Measurements on MgTe (β, wurtzite, P63mc) at ambient pressure find a static permittivity of 6.1.
Q: What does r²SCAN give for wurtzite magnesium telluride (P6_3mc) (external pressure of 6 GPa)?
A: The static dielectric constant κ is 6.7.

Task: estimate the LDA result for hcp hafnium.
Answer: density of states within about 0.2 eV of the Fermi energy 0.837 states/eV per atom and avg. Fermi velocity vF 3.824 10⁵ m/s

Q: What does GGA-PBEsol give for Ti5RuAl10 (P4mm)?
A: The density of states within about 0.4 eV of the Fermi energy is 0.534 states/eV per atom.

Task: estimate the GGA-PBE result for a sheet of VSSe (+1% biaxial strain in its plane).
Answer: avg. NN distance rNN 2.424 Å, thickness d from the bottommost to the topmost atom 3.077 Å, shortest V–neighbor distance in the first coordination shell 2.375 Å and maximum distance from V to its first-shell neighbors 2.522 Å